* SnAg2CaGe [Cmcm]: LDA (remark: doubtful: it includes the strain energy of another functional's geometry) enthalpy of mixing ΔH_mix from the I4/mmm end members CaAg2Ge2 and CaAg2Sn2 9.929 meV/atom